r2SCAN+rVV10 gives Zr on W's site in free-standing monolayer 2H-WTe2 (remark: such values missed their lab check) a (1−/2−) defect level above the top of the valence band of 1.10 eV, a (1−/2−) defect level below the bottom of the conduction band of 0.07 eV and a defect level ε(-1/-2) with respect to the vacuum level of -3.77 eV.
r2SCAN+rVV10 predicts that halite-structured Al<sub>0.67</sub>Sc<sub>0.33</sub>N with a cation-site Be occupancy of 8.33% and an anion-site O occupancy of 8.33% (fully relaxed, single Al<sub>28</sub>Sc<sub>16</sub>Be<sub>4</sub>N<sub>44</sub>O<sub>4</sub> SQS) has an effective coordination number (ECN) of Al of 5.8, an average first-shell bond length of Al of 2.056 Å, an effective coordination number (ECN) of Sc of 5.9, an average first-shell bond length of Sc of 2.155 Å, an effective coordination number (ECN) of Be of 3.0 and an average first-shell bond length of Be of 1.735 Å.